Simulation summary

When a neutral boron vacancy (V_B) in LuNi₂B₂C (I4/mmm) (30-atom cell, from the pure elements) is calculated with PBE (remark: doubtful: it includes the strain energy of another functional's geometry), the formation energy is 1.5 eV.
We ran PET-OMat-S (machine-learned potential) on a neutral yttrium-on-indium antisite defect (Y_In) (site 2 of 2) in Y₃In₂Al₂GaN₈ (Cm) (32-atom cell, from the pure elements) and found that its formation energy is -4.0 eV.